DFT results

Q: What does r2SCAN+rVV10 give for the polar Pca2₁ phase of HfO<sub>2</sub> with 6.25 cat.% La and 3.12 cat.% W (zero stress, single Hf<sub>29</sub>La<sub>2</sub>WO<sub>64</sub> SQS, single domain, axis 1 ∥ long axis, axis 3 ∥ P (fluorite reference)) (remark: not checked against measurements)?
A: The stiffness matrix element C44 is 92 GPa, the stiffness matrix element C55 is 87 GPa and the stiffness matrix element C66 is 125 GPa.

Q: What does r2SCAN+rVV10 give for the polar Pca2₁ phase of HfO<sub>2</sub> with 12.5 cat.% Y and 6.25 cat.% W (zero stress, single Hf<sub>26</sub>Y<sub>4</sub>W<sub>2</sub>O<sub>64</sub> SQS, single domain, axis 1 ∥ long axis, axis 3 ∥ P (fluorite reference)) (remark: not checked against measurements)?
A: The stiffness matrix element C44 is 89 GPa, the stiffness matrix element C55 is 82 GPa and the stiffness matrix element C66 is 118 GPa.